First-principles data

| Crystal | System | Theory | Remark | Result |
|---|---|---|---|---|
| gaseous CoH(CO) | name: carbonylhydridocobalt | ωB97M-V//ωB97X-D3(BJ) | not checked against measurements | ionization energy without geometry relaxation 8.71 eV |
| gaseous TiCl(NH2) | name: amidochlorotitanium | CCSD(T)//ωB97X-D3(BJ) | not checked against measurements | ionization energy without geometry relaxation 7.39 eV; adiabatic IP 7.17 eV |
| gaseous MeCH=NH | name: ethanimine | B2GP-PLYP-D3(BJ)//ωB97X-D3(BJ) | - | ionization energy without geometry relaxation 10.24 eV; adiabatic IP 9.40 eV |
| gaseous Rh(NH3) | name: amminerhodium | r2SCAN-D4//ωB97X-D3(BJ) | not checked against measurements | ionization energy without geometry relaxation 6.04 eV; adiabatic IP 6.07 eV |
| gaseous Si(OMe)(OEt) | name: ethoxo(methoxo)silicon | CCSD(T)//ωB97X-D3(BJ) | not checked against measurements | ionization energy without geometry relaxation 9.17 eV; adiabatic IP 8.49 eV |
| gaseous BMe2(NH3) | name: amminedimethylboron | r2SCAN-D4//ωB97X-D3(BJ) | not checked against measurements | ionization energy without geometry relaxation 5.62 eV; adiabatic IP 4.70 eV |
| gaseous Hdmae | name: 2-dimethylaminoethanol | PBE0-D3(BJ)//ωB97X-D3(BJ) | - | ionization energy without geometry relaxation 8.63 eV; adiabatic IP 7.44 eV |
| gaseous Mo(CO)(PMe3) | name: carbonyl(trimethylphosphine)molybdenum | B2GP-PLYP-D3(BJ)//ωB97X-D3(BJ) | not checked against measurements; spin-contaminated | ionization energy without geometry relaxation 6.13 eV; adiabatic IP 5.67 eV; vertical EA 0.53 eV |
| gaseous GaCp | name: (cyclopentadienyl)gallium | PBE0-D3(BJ)//ωB97X-D3(BJ) | not checked against measurements | ionization energy without geometry relaxation 8.79 eV; adiabatic IP 8.12 eV |
| gaseous B(tBu)Cl2 | name: (tert-butyl)dichloroborane | r2SCAN-D4//ωB97X-D3(BJ) | this method's mean absolute error is over its lab check's limit | ionization energy without geometry relaxation 10.01 eV |
| gaseous MoCp2(OMe) | name: bis(cyclopentadienyl)(methoxo)molybdenum | B2GP-PLYP-D3(BJ)//ωB97X-D3(BJ) | not checked against measurements | ionization energy without geometry relaxation 6.08 eV; adiabatic IP 5.30 eV; vertical EA 0.57 eV; adiabatic electron affinity 0.95 eV; vertical photodetachment energy of the anion 1.16 eV |
| gaseous SiH3(NMe2) | name: (dimethylamino)silane | r2SCAN-D4//ωB97X-D3(BJ) | not checked against measurements | ionization energy without geometry relaxation 8.26 eV; adiabatic IP 7.83 eV |